r2SCAN predicts that Ca3Ru4Sn4 (No. 217) has an ε_1 at 633 nm of -1.0 and an optical dielectric constant (imaginary part, 633 nm) of 14. r2SCAN predicts that YSc2SiC (No. 123) has an ε_1 at 633 nm of 7.4 and an optical dielectric constant (imaginary part, 633 nm) of 15. r2SCAN gives Sc6OsTe2 (No. 189) an ε_1 at 633 nm of -3.8 and an optical dielectric constant (imaginary part, 633 nm) of 14. r2SCAN predicts that DyH3 (P-3c1) has an ε_1 at 633 nm of 9.0 and an optical dielectric constant (imaginary part, 633 nm) of 0.40. r2SCAN predicts that Hf2TaRu5Si2 (P4/mbm) has an ε_1 at 633 nm of 25 and an optical dielectric constant (imaginary part, 633 nm) of 23. r2SCAN predicts that Sc2MgPd5 (No. 55) has an ε_1 at 633 nm of 5.4 and an optical dielectric constant (imaginary part, 633 nm) of 30. r2SCAN predicts that HoRu3B2 (No. 191) has an ε_1 at 633 nm of -4.8 and an optical dielectric constant (imaginary part, 633 nm) of 16. r2SCAN predicts that URe2 (Cmcm) has an ε_1 at 633 nm of -2.5 and an optical dielectric constant (imaginary part, 633 nm) of 38.